DFT results

## La6N5 [R-3m]
r2SCAN+rVV10 results
mass per unit volume: 6.67 g cm⁻³
ΔE vs. competing phases: -3 meV atom⁻¹
cohesive energy per atom: 5.95 eV atom⁻¹
Fermi-level density of states: 0.31 per eV per atom

## RuTiSbO₆ [P312, No. 149]
r2SCAN results
mass per unit volume: 6.35 g cm⁻³
ΔE vs. competing phases: 51 meV atom⁻¹
cohesive energy per atom: 5.33 eV atom⁻¹

## NiGeO₄ [I4₁md, No. 109]
r2SCAN+U results
mass per unit volume: 6.02 g cm⁻³
ΔE vs. competing phases: 167 meV atom⁻¹
Fermi-level density of states: 0.02 per eV per atom

## W₂N₃ [Cm, No. 8]
r2SCAN results
mass per unit volume: 12.52 g cm⁻³
ΔE vs. competing phases: -112 meV atom⁻¹
cohesive energy per atom: 6.62 eV atom⁻¹
Fermi-level density of states: 0.02 per eV per atom

## K2MgGeTe4 [I-42m]
r2SCAN+rVV10 results
mass per unit volume: 4.37 g cm⁻³
ΔE vs. competing phases: -28 meV atom⁻¹
cohesive energy per atom: 3.07 eV atom⁻¹

## TlCu₂La₂ [Cmmm, No. 65]
PBEsol results
mass per unit volume: 8.58 g cm⁻³
ΔE vs. competing phases: 3 meV atom⁻¹
Fermi-level density of states: 0.87 per eV per atom

## K₃CaB₂O₆ [C2/m, No. 12]
r2SCAN results
mass per unit volume: 2.57 g cm⁻³
ΔE vs. competing phases: 23 meV atom⁻¹
cohesive energy per atom: 5.24 eV atom⁻¹
Fermi-level density of states: 0.37 per eV per atom

## NiSc₂As [P2₁/m, No. 11]
PBEsol results
mass per unit volume: 5.40 g cm⁻³
ΔE vs. competing phases: 35 meV atom⁻¹
Fermi-level density of states: 0.92 per eV per atom

## Ti3OsB4 [Amm2]
r2SCAN results
mass per unit volume: 7.74 g cm⁻³
ΔE vs. competing phases: 224 meV atom⁻¹
cohesive energy per atom: 6.68 eV atom⁻¹
Fermi-level density of states: 0.24 per eV per atom

## AlGaZnO₄ [Imma, No. 74]
r2SCAN results
mass per unit volume: 5.44 g cm⁻³
ΔE vs. competing phases: 8 meV atom⁻¹
cohesive energy per atom: 5.20 eV atom⁻¹

## rutile RuO₂
vdW-DF-cx results
mass per unit volume: 7.11 g cm⁻³
ΔE vs. competing phases: -195 meV atom⁻¹
Fermi-level density of states: 0.57 per eV per atom
experimental value: density = 6.97 g/cm³ (rutile)

## Hg4Se3S [R3m]
r2SCAN results
mass per unit volume: 7.76 g cm⁻³
ΔE vs. competing phases: 17 meV atom⁻¹
cohesive energy per atom: 1.79 eV atom⁻¹
Fermi-level density of states: 0.01 per eV per atom

## Ga₂Ba₂O₅ [Pbca, No. 61]
r2SCAN results
mass per unit volume: 5.73 g cm⁻³
ΔE vs. competing phases: 27 meV atom⁻¹
cohesive energy per atom: 5.20 eV atom⁻¹

## Nb2AuAl3 [P63/mmc]
r2SCAN results
mass per unit volume: 8.03 g cm⁻³
ΔE vs. competing phases: -84 meV atom⁻¹
cohesive energy per atom: 5.03 eV atom⁻¹
Fermi-level density of states: 0.28 per eV per atom

## C15b Cu₅Zr
r2SCAN results
mass per unit volume: 8.56 g cm⁻³
ΔE vs. competing phases: -2 meV atom⁻¹
cohesive energy per atom: 4.33 eV atom⁻¹
Fermi-level density of states: 0.60 per eV per atom

## Ca3Zn [Cmcm]
r2SCAN results
mass per unit volume: 2.25 g cm⁻³
ΔE vs. competing phases: 1 meV atom⁻¹
cohesive energy per atom: 2.06 eV atom⁻¹
Fermi-level density of states: 0.92 per eV per atom
experimental value: density = 2.2 g/cm³ (Re3B type, X-ray density, X-ray diffraction)